Simulation summary

According to evGW0@r2SCAN, InAl7As7Bi (space group Cm, #8) has a calculated E_g (direct) of 1.385 eV.

According to PET-OMat-S+D3(BJ) (machine-learned potential), tetragonal β-bismuth oxide has an elastic stiffness coefficient c44 of 30.01 GPa, a ν_VRH of 0.099, a longitudinal sound speed in the polycrystalline material of 2.789 km/s, a transverse elastic wave velocity in the polycrystal of 1.860 km/s and a Θ_D (elastic) of 236.0 K. Measurements on Bi2O3 (α, P21/c) find a Debye temperature of 316 K.

According to HSEsol, LuFeNO (space group P4/mmm, #123) has a B_0 of 185 GPa.

At the DFT-PBEsol level, MnPt4Li3 (space group Pmmm) shows a B_0 of 126 GPa.

According to mBJ, AuAlSnSe4 (space group I-4, #82) has a median optical excitation energy of 4.857 eV.

At the MACE-MPA-0 (machine-learned potential) level, K2PdNiH6 (space group P-3m1, #164) shows a formation energy of -0.3 eV per atom.

According to r2SCAN+D3(BJ), C3S8 (space group P-1, #2) (pressurized to 6 GPa) has a frequency of the lowest Γ-point optical mode (negative values denote imaginary frequencies) of 60.98 1/cm.

At the MS-B86bl level, Au4B (space group R-3m, #166) (remark: doubtful: it includes the strain energy of another functional's geometry) shows a formation energy of 0.3 eV per atom.

At the MACE-MPA-0 (machine-learned potential) level, PtPdFe3 (space group I4mm, #107) shows a Voigt–Reuss–Hill shear modulus of 54.91 GPa, an E_VRH of 148.7 GPa, a ν_VRH of 0.354, a longitudinal sound speed in the polycrystalline material of 4.611 km/s, a transverse elastic wave velocity in the polycrystal of 2.192 km/s and a Θ_D (elastic) of 307.3 K.

According to DFT-PBEsol, ScGaBr6 (space group Fm-3m, #225) has a formation energy of -1.1 eV per atom.

According to DFT (r2SCAN), Ti3NbC2N2 (space group R3m, #160) (uniaxial strain ε = -1.5% along [11-20]) has a length of lattice vector a of 3.055 Å, a cell parameter along the c axis of 30.09 Å, a theoretical density of 5.965 g/cc, an average nearest-neighbor distance of 2.131 Å, a minimum first-shell coordination distance d_min of Nb of 2.176 Å and a first-shell Nb bond distance (max.) of 2.233 Å.

According to optB86b-vdW, CoPtNi2Si4 (space group Amm2) (Amm2 order with 50% unlike pairs) has a mean density of states in a window of roughly ±0.4 eV centred on E_F of 0.368 states/eV per atom.

According to SG4, Mg6BiSbN (space group F-43m, #216) (under biaxial strain of +3% in the (001) plane, other dimensions fixed) has a mean density of states in a window of roughly ±0.2 eV centred on E_F of 0.367 states/eV per atom, a strain energy of 11.42 meV/atom and a mean in-plane stress σ_∥ (positive = tensile) of 2.947 GPa.

At the DFT (r2SCAN) level, RbKHgTe (space group F-43m, #216) shows a volume per atom of 38 Å3/atom.

According to HSE06+D3, SnH2F2 (space group C2/c, #15) (pressurized to 4 GPa) has a volume per atom of 11 Å3/atom.

At the DFT (r2SCAN) level, CdGeZn2O4 (space group P2/m) (on the lattice of CdSnZn2O4) shows an average nearest-neighbor distance of 2.224 Å and an avg. NN distance at the Ge site (6 neighbors) of 2.394 Å.